the Cu Σ17(410) GB with a loose-site vacancy and a tight-site S substitution was studied in PET-MAD (a learned potential), where its segregation energy per defect equals -0.473 eV and its excess volume per unit grain boundary area equals 1.26 angstrom.